Computed values

Task: estimate the DD-PBE0 on HSE06 geometries result for a Hf atom occupying an Al lattice site adjacent to a Ti atom occupying an Al lattice site in 2H-aluminum nitride (charge 0, spin 1, about C1 symmetry, nucleus: Al with 4 N at 1.85 to 1.90 Å, 3.15 Å from the atom with the most spin).
Answer: quadrupole coupling eQVzz/h of ²⁷Al 2.68 MHz and net spin on the atom (in its Voronoi cell) 0.010 electrons